Within r2SCAN, an ordered alloy with silver at a site fraction x = 1/16 on the molybdenum sublattice of molybdenum [Im-3m] (uncharged Mo15Ag ordered cell, symmetry Pm-3m, pulled along [100] under uniaxial stress) is found to have a distance between the Mo-Mo neighbours that the load stretches most (at 0% tensile strain) of 3.213 Å, a distance between the Mo-Mo neighbours that the load stretches most (at 1% tensile strain) of 3.250 Å, a distance between the Mo-Mo neighbours that the load stretches most (at 2.5% tensile strain) of 3.305 Å, a distance between the Mo-Mo neighbours that the load stretches most (at 5% tensile strain) of 3.401 Å, a distance between the Mo-Mo neighbours that the load stretches most (at 7.5% tensile strain) of 3.496 Å and a distance between the Mo-Mo neighbours that the load stretches most (at 10% tensile strain) of 3.593 Å.
Co interstitial in a-As2Se3 (charge state -1, averaged over the lowest-energy site in each cell) was studied in r2SCAN (remark: a learned potential made the glass; the guest binds to a flaw of the glass in some cells), where its Bader charge of Co equals 0.60 e and its net spin moment equals 2 μB.
Within PBEsol on HSE06 geometries, Re replacing Si in α-quartz silica (charge +1, spin 1, about C2 symmetry, nucleus: Si with 4 O at 1.60 to 1.66 Å, 3.21 Å from the atom with the most spin, mean of 2 alike) (remark: the isotropic part lacks core polarization) is found to have an isotropic ²⁹Si hyperfine coupling a of -13.9 MHz and an axial ²⁹Si hyperfine coupling b (A∥ = a + 2b) of -1.33 MHz.
An Al vacancy next to Zn replacing Al in wurtzite aluminum nitride [P6_3mc] (charge -1, spin 3/2, about Cs symmetry, nucleus: Al with 4 N at 1.87 to 1.89 Å, 3.75 Å from the atom with the most spin, mean of 2 alike) was studied in PBEsol on HSE06 geometries, where its quadrupole coupling eQVzz/h of ²⁷Al equals -3.46 MHz and its net spin on the atom (in its Voronoi cell) equals 0.002 electrons.
a stepped V(110) surface with a single Pd adatom at a close-packed step was studied in transition-state theory on RPBE with PBEsol's prefactor (remark: the same calculation in r2SCAN+rVV10 missed its lab check on barriers; the program warned about an electronic state), where its rate per path of hopping along the step's foot (25 °C) equals 6.4e+06 s⁻¹, its rate per path of hopping along the step's foot (100 °C) equals 8.1e+07 s⁻¹, its rate per path of hopping along the step's foot (250 °C) equals 1.5e+09 s⁻¹ and its rate per path of hopping along the step's foot (400 °C) equals 7.3e+09 s⁻¹.
Os diffusing interstitially in trigonal tantalum hemicarbide [P-3m1] was studied in PBEsol on r2SCAN geometries (remark: not checked against measurements; a lower, disordered structure isn't counted), where its migration barrier (within the (001) plane) equals 2.64 eV, its migration barrier (in all three dimensions) equals 3.06 eV and its solution energy at the highest saddle (against bulk Os) equals 9.63 eV.
Within r2SCAN on HSE06 geometries, Mn replacing Al in α-aluminum oxide (charge +1, spin 3/2, about C3 symmetry, nucleus: Al with 6 O at 1.83 to 2.02 Å, 2.66 Å from the atom with the most spin) (remark: the isotropic part lacks core polarization) is found to have an isotropic ²⁷Al hyperfine coupling a of 2.07 MHz and an axial ²⁷Al hyperfine coupling b (A∥ = a + 2b) of 1.04 MHz.
an adsorbed bismuth cluster of 5 atoms on clean RuO2(110) (unreacted with the surface) was studied in RPBE (remark: the same calculation in r2SCAN+rVV10 missed its lab check; the slab's magnetism may be an artefact), where its energy of the heaped or upright form less the flat-lying form equals 0.18 eV.
Pca2₁ ZrO2 with 6.25% In on cation sites, compensated by vacancies on 1.56% of O sites ((001)-oriented film at +2% epitaxial strain, biaxial, one Zr30In2O63 special quasirandom structure, uniform switching through the Pbcm phase, oxygen ions passing through the cation planes) was studied in r2SCAN (remark: the same calculation in r2SCAN+rVV10 missed its lab check; real films switch at far lower fields), where its intrinsic coercive field from the path's steepest slope (forward) equals 17.0 MV/cm and its intrinsic coercive field from the path's steepest slope (backward) equals 14.8 MV/cm.
Within HSE06 on r2SCAN geometries, an O atom (neighbours Ga at 1.88 Å (which has 4 O), Ga at 1.92 Å (4 O), In at 2.21 Å (5 O), In at 2.38 Å (5 O); 2.46 Å from the defect) at an O vacancy holding one H (charge +1; as H on metal; the missing O was bonded to 1 In, 2 Ga and 1 Zn; nearest metals Ga at 1.9 Å, In at 2.4 Å, Zn at 2.5 Å, Ga at 2.6 Å and Ga at 3.5 Å) in amorphous In-Ga-Zn oxide (In:Ga:Zn = 3:2:1) (remark: such values missed their lab check; a learned potential made the glass) is found to have a quadrupole coupling C_Q of ¹⁷O of -3.01 MHz and a field-gradient asymmetry η of 0.47.
Ta replacing Hf next to S replacing O in m-hafnia (global-minimum configuration found for each charge state) was studied in DD-r2SCAN (remark: not checked against measurements), where its lowest principal value of the elastic dipole (positive if it expands the crystal) (charge +1, Fermi level at the valence band top) equals -7.3 eV, its middle principal value of the elastic dipole (positive if it expands the crystal) (charge +1, Fermi level at the valence band top) equals 1.6 eV and its highest principal value of the elastic dipole (positive if it expands the crystal) (charge +1, Fermi level at the valence band top) equals 18.2 eV.
Within r2SCAN, an O atom (bonded to 2 In and 1 Ga at 1.81 to 2.17 Å) in amorphous In-Ga oxide (In:Ga = 1:5) (defect-free, quenched sample 4) (remark: such values missed their lab check; a learned potential made the glass) is found to have a quadrupole coupling C_Q of ¹⁷O of 4.97 MHz and a field-gradient asymmetry η of 0.52.
Within r2SCAN+rVV10, the Ir(100) surface carrying 13.6 adsorbed iodine atoms per nm², with no termination before adsorption (surface unit cell of 1.18 nm²) (remark: a rebuilt layer, which a real surface needn't reach) is found to have a mean Bader charge (added I bonded to 1 Ir) of -0.23 e and a mean I-Ir bond length (added I bonded to 1 Ir) of 2.638 Å.
Within LAK on r2SCAN geometries, an O atom (bonded to 1 In and 2 Ga; 2.47 Å from the defect) at an O vacancy (charge +2; the missing O was bonded to 2 In and 2 Ga; nearest metals Ga at 2.3 Å, In at 2.4 Å, Ga at 2.4 Å, In at 2.4 Å and Ga at 3.3 Å) in amorphous In-Ga-O with In:Ga = 1:2 (remark: such values missed their lab check; a learned potential made the glass) is found to have a quadrupole coupling C_Q of ¹⁷O of 4.93 MHz.
Within binary-encounter-Bethe (BEB) theory on G0W0 levels//ωB97X-D3(BJ), gaseous SiPhCl3 (name: trichloro(phenyl)silane) (remark: this method missed its lab check) is found to have a peak total electron-impact ionization cross section of 26.3 Å².
Within r2SCAN, a Zn atom (bonded to 4 O at 1.91 to 2.04 Å) in amorphous Ga-Zn-O with Ga:Zn = 5:1 (defect-free, melt-quenched sample 4) (remark: such values missed their lab check; a learned potential made the glass) is found to have a quadrupole coupling C_Q of ⁶⁷Zn of 37.5 MHz and a field-gradient asymmetry η of 0.48.